{"compound": "m-hafnia", "system": "lutetium-tungsten pair (Lu_Hf–W_Hf), charge -1, spin 1, about C1 symmetry, nucleus: O with 1 W at 1.99 Å, 1 Hf at 2.03 Å and 1 Lu at 2.27 Å, 1.99 Å from the atom with the most spin", "method": "DD-PBE0 on HSE06 geometries", "isotropic ¹⁷O hyperfine coupling a [MHz]": 0.12, "axial ¹⁷O hyperfine coupling b (A∥ = a + 2b) [MHz]": -2.65, "quadrupole coupling eQVzz/h of ¹⁷O [MHz]": -2.70, "net spin on the atom (in its Voronoi cell) [electrons]": 0.064}
{"compound": "corundum (aluminum oxide)", "system": "chlorine-silicon pair (Cl_O–Si_Al), charge +1, spin 1/2, about C1 symmetry, nucleus: O with 3 Al at 1.80 to 1.94 Å, 2.42 Å from the atom with the most spin", "method": "PBEsol on HSE06 geometries", "remark": "this charge is never the stable one", "isotropic ¹⁷O hyperfine coupling a [MHz]": -66.2, "axial ¹⁷O hyperfine coupling b (A∥ = a + 2b) [MHz]": -10.6, "quadrupole coupling eQVzz/h of ¹⁷O [MHz]": 2.05, "net spin on the atom (in its Voronoi cell) [electrons]": 0.082}
{"compound": "α-quartz SiO2", "space_group": "P3221", "system": "Ga on Si's site next to interstitial Na, charge +1, spin 1/2, about C1 symmetry, nucleus: O with 2 Si at 1.59 to 1.62 Å, 2.61 Å from the atom with the most spin", "method": "DD-PBE0 on HSE06 geometries", "remark": "HSE06, which gave the structure, may spread the hole too far", "isotropic ¹⁷O hyperfine coupling a [MHz]": -1.36, "axial ¹⁷O hyperfine coupling b (A∥ = a + 2b) [MHz]": -3.81, "quadrupole coupling eQVzz/h of ¹⁷O [MHz]": -5.38, "net spin on the atom (in its Voronoi cell) [electrons]": 0.017}
{"compound": "monoclinic gallium(III) oxide", "system": "iron-germanium pair (Fe_Ga–Ge_Ga), charge 0, spin 2, on the Ga site with 4 O at a mean 1.84 Å and the Ga site with 6 O at a mean 2.00 Å, about C1 symmetry, nucleus: O with 2 Ga at 1.79 to 1.90 Å and 1 Fe at 2.06 Å, 2.06 Å from the atom with the most spin", "method": "DD-PBE0 on HSE06 geometries", "isotropic ¹⁷O hyperfine coupling a [MHz]": -11.4, "axial ¹⁷O hyperfine coupling b (A∥ = a + 2b) [MHz]": -1.74, "quadrupole coupling eQVzz/h of ¹⁷O [MHz]": -4.62, "net spin on the atom (in its Voronoi cell) [electrons]": 0.045}